Computed values

CdCuO₂ (P2₁/m) by G0W0 from HSE06 -> spin-conserving Eg^dir (G0W0/HSE06) 2.88 eV, energy separation between spin-up and spin-down conduction band minima from one-shot GW on HSE06 0.00 eV, QP energy gap Eg from HSE06-based G0W0 2.29 eV, energy separation between spin-up and spin-down valence band maxima from one-shot GW on HSE06 0.00 eV
FeV(BO3)2 (P21/c) by G0W0 from HSE06 -> spin-conserving Eg^dir (G0W0/HSE06) 3.54 eV, energy separation between spin-up and spin-down conduction band minima from one-shot GW on HSE06 0.00 eV, QP energy gap Eg from HSE06-based G0W0 3.41 eV, energy separation between spin-up and spin-down valence band maxima from one-shot GW on HSE06 0.00 eV
Cd₃Cu₂O₅ (Immm) by G0W0 from HSE06 -> spin-conserving Eg^dir (G0W0/HSE06) 2.51 eV, energy separation between spin-up and spin-down conduction band minima from one-shot GW on HSE06 0.00 eV, QP energy gap Eg from HSE06-based G0W0 1.85 eV, energy separation between spin-up and spin-down valence band maxima from one-shot GW on HSE06 0.00 eV